Computed values

[HISS] Pu2Pt2Ga (P4/mbm) (remark: not the ground state): magnetic moment per atom = 2.04 Bohr magnetons per atom
[MS-B86bl] Ga2In4Se5S (P3m1): conduction-band effective mass = 0.15 m_0
[DFT-LDA] Ni2MoZrSi4 (P4mm): electronic DOS in a window of about ±0.2 eV centered on the Fermi energy = 0.716 states/eV per atom
[MN15] SnCoBr6 (R-3): computed electronic band gap = 3.54 eV